Simulation summary

## InTe, sheet, two layers, turned 180°, Te over a hollow
PBE+D3 results
ionisation energy: 5.03 eV

## MgCdTe2 [P-4m2]
PBEsol results
E_f: -0.60 eV atom⁻¹

## Co4NiPtCu2 intermetallic [P2/m], 1:1 superlattice
SevenNet-l3i5 (machine-learned potential) results
E_f: 0.03 eV atom⁻¹

## cadmium chloride, two-dimensional crystal, two monolayers in the same orientation, chlorine above cadmium
HSE06 results
computed band gap: 5.18 eV

## ordered Ga0.5Al0.5Sb [Cm]
PBE results
electron band mass: 0.13 m_e

## ZrTiCl2F2 [P-6m2], 1:1 superlattice
PBEsol results
remark: doubtful
net magnetic moment μ: 0.31 Bohr magnetons per atom

## magnesium copper tin antimonide Mg2Cu2SnSb [P-4m2], 1:1 superlattice
SCAN results
density of electronic states g(E) within roughly 0.4 eV on either side of the Fermi level: 0.241 states/eV per atom

## tantalum disulfide, two-dimensional crystal, parallel-stacked bilayer with S directly above non-interfacial S
r²SCAN+D3(BJ) results
density of electronic states g(E) within roughly 0.2 eV on either side of the Fermi level: 0.512 states/eV per atom
binding energy per unit area between the two layers: 0.452 J m-2

## CuIr intermetallic [P4/mmm], 1:1 superlattice
PET-OMAD-S (machine-learned potential) results
E_f: 0.26 eV atom⁻¹

## CuRuRhNiAl4 [Pmm2], 1:1 superlattice
r2SCAN results
mean separation ⟨d⟩ between copper and its 8 closest neighbors: 2.578 Å

## dihafnium nitride [P42/mnm]
PBE results
E_f: -1.23 eV atom⁻¹

## cobalt dioxide, two-dimensional crystal, parallel-stacked bilayer with O directly above non-interfacial O
LDA results
net magnetic moment μ: 0.27 Bohr magnetons per atom